Calculated properties

1. Cl adatom layer on the Si-terminated (112) face of tetragonal-phase WSi2, 1.24 nm² cell: optB88-vdW//rev-vdW-DF2 (remark: not checked against measurements; the surface itself rearranges; may be far too high, as forms that rebuild the surface were set aside) average formation energy per adsorbed species at 12.9 per square nanometre, relative to Cl2 in the gas phase -1.54 eV, average formation energy per adsorbed species at 14.5 per square nanometre, relative to Cl2 in the gas phase -0.88 eV
2. EtCp overlayer on the (10-11) face of ruthenium, 1.59 nm² cell: RPBE//rev-vdW-DF2 (remark: not checked against measurements; a forced packing, past saturation) average formation energy per adsorbate at a coverage of 4.4 nm⁻², relative to gas-phase CH4 and H2 9.50 eV
3. pentane-2,4-dionate on the Mo(111) surface, 1.55 nm² cell, acac: acetylacetonate: r2SCAN+rVV10//rev-vdW-DF2 (remark: not checked against measurements; a forced packing, past saturation) Ē_f per adsorbate (θ = 4.5 nm⁻², zero of energy: CH4(g), H2O(g), H2(g)) 4.21 eV
4. C/Al3Ti(110) adlayer system with atomic C on the Al termination, 1.4 nm² cell: optB88-vdW//rev-vdW-DF2 (remark: not checked against measurements; the surface itself rearranges; may be far too high, as forms that rebuild the surface were set aside) average formation energy per adsorbate at a coverage of 11.4 nm⁻², relative to gas-phase CH4 and H2 1.60 eV
5. CHC/t-MoSi2(112), Si-terminated surface, 1.24 nm² cell: r2SCAN+rVV10//rev-vdW-DF2 (remark: not checked against measurements; the surface itself rearranges; at best metastable in rev-vdW-DF2; a forced packing, past saturation; may be far too high, as forms that rebuild the surface were set aside) average formation energy per adsorbate at a coverage of 14.5 nm⁻², relative to gas-phase CH4 and H2 4.55 eV
6. layer of SiH3 adsorbed on the silicon-terminated (021) face of C49-TiSi2 (indexed with a < c < b), 1.36 nm² cell: r2SCAN+rVV10//rev-vdW-DF2 (remark: not checked against measurements; at best metastable in rev-vdW-DF2) average formation energy per adsorbate at a coverage of 7.4 nm⁻², relative to gas-phase SiH4 and H2 -0.51 eV
7. an adlayer of OH on Al/Ir-terminated IrAl(110), 1.02 nm² cell: rev-vdW-DF2 (remark: not checked against measurements; lies above a mixture of thinner and denser layers in rev-vdW-DF2) average formation energy per adsorbate at a coverage of 5.9 nm⁻², relative to gas-phase H2O and H2 -0.60 eV, average formation energy per adsorbate at a coverage of 7.8 nm⁻², relative to gas-phase H2O and H2 -0.63 eV
8. adlayer of atomic H on Al/Cu-terminated θ-CuAl2(101), 1.41 nm² cell: r2SCAN+rVV10//rev-vdW-DF2 (remark: not checked against measurements; the surface itself rearranges) average formation energy per adsorbed species at 14.9 per square nanometre, relative to H2 in the gas phase -0.17 eV, average formation energy per adsorbed species at 17.1 per square nanometre, relative to H2 in the gas phase -0.13 eV, average formation energy per adsorbed species at 23.4 per square nanometre, relative to H2 in the gas phase -0.03 eV
9. Si-terminated CoSi2(111) with an adlayer of CH, 1.12 nm² cell: rev-vdW-DF2 (remark: not checked against measurements) average formation energy per adsorbate at a coverage of 0.9 nm⁻², relative to gas-phase CH4 and H2 1.89 eV
10. Si-terminated Mo3Si(110) with an adlayer of N(CH3)2, 1.35 nm² cell: RPBE//rev-vdW-DF2 (remark: not checked against measurements) Ē_f per adsorbate (θ = 5.2 nm⁻², zero of energy: CH4(g), NH3(g), H2(g)) 2.74 eV, Ē_f per adsorbate (θ = 5.9 nm⁻², zero of energy: CH4(g), NH3(g), H2(g)) 3.00 eV
11. N(CH3)2 adlayer on the Al/Co-terminated CoAl(110) surface, 0.91 nm² cell: r2SCAN+rVV10//rev-vdW-DF2 (remark: not checked against measurements; the surface itself rearranges; at best metastable in rev-vdW-DF2; a forced packing, past saturation; the slab's lower magnetic state isn't used) Ē_f per adsorbate (θ = 8.8 nm⁻², zero of energy: CH4(g), NH3(g), H2(g)) 3.96 eV
12. adlayer of Cp on Si-terminated ZrSi2(021) (axes c < a < b), 0.92 nm² cell: rev-vdW-DF2 (remark: not checked against measurements) average formation energy per adsorbate at a coverage of 1.1 nm⁻², relative to gas-phase CH4 and H2 5.03 eV, average formation energy per adsorbate at a coverage of 2.2 nm⁻², relative to gas-phase CH4 and H2 5.19 eV, average formation energy per adsorbate at a coverage of 3.3 nm⁻², relative to gas-phase CH4 and H2 5.46 eV, average formation energy per adsorbate at a coverage of 4.4 nm⁻², relative to gas-phase CH4 and H2 5.64 eV